DFT results

| crystal | symmetry | case | theory | remark | result | experimental value |
|---|---|---|---|---|---|---|
| Hf1 N3 Ti1 Zr1 | Imm2 | - | PBEsol | - | D(E) averaged from about 0.2 eV below to about 0.2 eV above E_F 0.383 states/eV per atom | - |
| Pb2FeNbO6 | P4/mmm | -1.6% biaxial strain in the (001) plane | SCAN | - | D(E) averaged from about 0.2 eV below to about 0.2 eV above E_F 0.143 states/eV per atom; spin polarization ratio near the Fermi energy -68.56 %; maximum local spin moment 4.012 Bohr magnetons | unstrained PbFe0.5Nb0.5O3 (alloy, rhombohedral perovskite, R3): ordered moment 2.55 μB (polycrystal, for Fe, 4.2 K, neutron diffraction) |
| Cu1 O1 | P4_2/mmc | -1.2% biaxial strain in the (001) plane | WC | - | D(E) averaged from about 0.2 eV below to about 0.2 eV above E_F 0.538 states/eV per atom; mean Fermi velocity ⟨v_F⟩ 3.089 10⁵ m/s; energy relative to the unstrained structure 1.996 meV per atom; direction-averaged in-plane stress σ_ip (positive for tension) -2.494 GPa | - |
| Hf1 Pt1 Te4 | P2/m | at 4 GPa | r2SCAN+D3(BJ) | - | D(E) averaged from about 0.2 eV below to about 0.2 eV above E_F 0.321 states/eV per atom | - |
| Ge1 Ni2 Si1 | Pmn2_1 | +1% uniaxial strain along [100] | PBE | - | D(E) averaged from about 0.2 eV below to about 0.2 eV above E_F 0.277 states/eV per atom; energy relative to the unstrained structure 0.499 meV per atom; σ (uniaxial, tension positive) 1.189 GPa | - |
| Hf3Zr2N5 | R-3m | - | PBE | - | D(E) averaged from about 0.2 eV below to about 0.2 eV above E_F 0.319 states/eV per atom | - |
| In3 Ni2 Pd1 | Cmmm | at 3 GPa | WC | - | D(E) averaged from about 0.2 eV below to about 0.2 eV above E_F 0.491 states/eV per atom | - |
| WMoSi4 | C2/m | - | RPBE | doubtful: the average over energy may be far from the value at the Fermi level itself, and can even change the other way | D(E) averaged from about 0.2 eV below to about 0.2 eV above E_F 0.083 states/eV per atom | - |
| Fe | Fm-3m | - | PW91 | doubtful | D(E) averaged from about 0.2 eV below to about 0.2 eV above E_F 1.693 states/eV per atom; mean Fermi velocity ⟨v_F⟩ 3.619 10⁵ m/s; shear modulus (VRH average) 130.9 GPa; Young's modulus E in the Hill approximation 342.3 GPa; second-order elastic constant C11 400.0 GPa; second-order elastic constant C12 243.5 GPa | Fe (Im-3m): Young's modulus 210 GPa (99% Fe); Fe (bcc, Im-3m): shear modulus 83 GPa |
| As1 H1 Te3 | R-3 | - | RPBE+D3 | - | D(E) averaged from about 0.2 eV below to about 0.2 eV above E_F 0.487 states/eV per atom | - |
| Cu6 Ir3 Pt1 | P-6m2 | at 8 GPa | PBEsol | - | D(E) averaged from about 0.2 eV below to about 0.2 eV above E_F 0.908 states/eV per atom | - |
| Au2 O4 Sn1 Sr1 | P-3m1 | - | WC | doubtful | D(E) averaged from about 0.2 eV below to about 0.2 eV above E_F 0.724 states/eV per atom | - |
| CdB4Ge | Pmmm | - | LDA | - | D(E) averaged from about 0.2 eV below to about 0.2 eV above E_F 0.235 states/eV per atom | - |
| Nb | - | - | LDA | - | D(E) averaged from about 0.2 eV below to about 0.2 eV above E_F 1.493 states/eV per atom; mean Fermi velocity ⟨v_F⟩ 5.707 10⁵ m/s | - |
| Zr2AlC MAX phase | - | at 3 GPa | LDA | - | D(E) averaged from about 0.2 eV below to about 0.2 eV above E_F 0.364 states/eV per atom | - |
| CdGe2SiTe5 | P3m1 | -0.8% biaxial strain in the (0001) plane | LDA | - | D(E) averaged from about 0.2 eV below to about 0.2 eV above E_F 0.582 states/eV per atom; direction-averaged in-plane stress σ_ip (positive for tension) -0.253 GPa | - |
| HfNbTi2Si4 | Pmmm | at 2.5 GPa | PBEsol | - | D(E) averaged from about 0.2 eV below to about 0.2 eV above E_F 0.561 states/eV per atom | - |
| Al2 Pt1 Ti1 | Fm-3m | at 4.5 GPa | r²SCAN | - | D(E) averaged from about 0.2 eV below to about 0.2 eV above E_F 0.439 states/eV per atom; mean Fermi velocity ⟨v_F⟩ 4.297 10⁵ m/s; spin polarization ratio near the Fermi energy 82.26 %; maximum local spin moment 1.501 Bohr magnetons | - |
| Co1 In2 Li4 Zn1 | R3m | +1.6% biaxial strain in the (10-10) plane | r²SCAN | - | D(E) averaged from about 0.2 eV below to about 0.2 eV above E_F 0.442 states/eV per atom | - |
| C1 N4 Ta2 V3 | Cm | - | PBEsol | - | D(E) averaged from about 0.2 eV below to about 0.2 eV above E_F 0.455 states/eV per atom | - |
| Ta6GeSi | Pm-3 | +1% biaxial strain in the (001) plane | r²SCAN | - | D(E) averaged from about 0.2 eV below to about 0.2 eV above E_F 0.974 states/eV per atom; energy relative to the unstrained structure 3.478 meV per atom; direction-averaged in-plane stress σ_ip (positive for tension) 3.537 GPa | - |
| CdSnSb2 | R3m | -1.5% biaxial strain in the (0001) plane | revTPSS | - | D(E) averaged from about 0.2 eV below to about 0.2 eV above E_F 0.206 states/eV per atom; mean Fermi velocity ⟨v_F⟩ 5.046 10⁵ m/s | - |
| rock-salt ScN | Fm-3m | +1% uniaxial strain along [001] | PW91 | - | D(E) averaged from about 0.2 eV below to about 0.2 eV above E_F 0.022 states/eV per atom | - |
| N4 Nb3 Ta1 | P-6m2 | - | PBE | - | D(E) averaged from about 0.2 eV below to about 0.2 eV above E_F 0.198 states/eV per atom | - |